First-principles data

According to RPBE, an isolated Cu adatom on Au(111) under 3% biaxial tensile strain (remark: not checked against measurements) has a ΔE_hop, easy direction of 0.078 eV and a surface exchange barrier of 0.237 eV. According to r2SCAN+rVV10, a single Au adatom on diamond(111) with one H on each top C atom (remark: this method missed its lab check on barriers; a barrier under about 0.01 eV isn't resolved; the search for paths was incomplete) has a ΔE_hop, easy direction of 0.006 eV. At the RPBE level, a single Co adatom on the Cu_0.75Ag_0.25 top layer of Cu(111) (remark: not checked against measurements; the added element's arrangement is assumed) shows a ΔE_hop, easy direction of 0.433 eV. According to DFT-PBEsol, a single Ag adatom on monolayer h-BN under 1.5% of biaxial tension (remark: the same calculation in r2SCAN+rVV10 missed its lab check on barriers) has a ΔE_hop, easy direction of 0.015 eV. At the rev-vdW-DF2 level, a single sodium adatom supported on monolayer PtSe2 in the 1T phase (remark: the same calculation in r2SCAN+rVV10 missed its lab check on barriers) shows a ΔE_hop, easy direction of 0.093 eV. According to RPBE, an isolated Co adatom on Pt(111) under 3% biaxial tensile strain (remark: not checked against measurements) has a ΔE_hop, easy direction of 0.269 eV. According to rev-vdW-DF2, an isolated In adatom on θ-TaN (0001) whose next N sites are all taken by NH (remark: the same calculation in r2SCAN+rVV10 missed its lab check on barriers; an idealized termination) has a ΔE_hop, easy direction of 0.099 eV. According to DFT-PBEsol, an isolated W adatom on strained Al(111) (in-plane εxx = εyy = −3%) (remark: not checked against measurements; the adatom is metastable, as it's lower once it enters or rearranges the surface) has a ΔE_hop, easy direction of 0.615 eV.